{"formula": "w-AlN:Lu with Lu at 33.3% of cation sites", "case": "(0001) film at +3% biaxial strain, one quasi-random Al32Lu16N48 cell", "xc": "LDA", "remark": "not checked against measurements", "a-axis lattice constant [Å]": 3.389, "c [Å]": 4.853}